Computed values

compound & symmetry & case & functional & remark & ¹⁴N Fermi contact hyperfine constant [MHz] & ¹⁴N anisotropic hyperfine constant b (A∥ = a + 2b) [MHz] \\
\hline
wurtzite AlN & P63mc & Mn on Al's site, charge +2, spin 1, about C3v symmetry, nucleus: N with 4 Al at 1.87 to 1.90 Å, 3.66 Å from the atom with the most spin, mean of 6 alike & r2SCAN on HSE06 geometries & in a test radical the isotropic part was over 25% off the all-electron value & 0.45 & 0.15 \\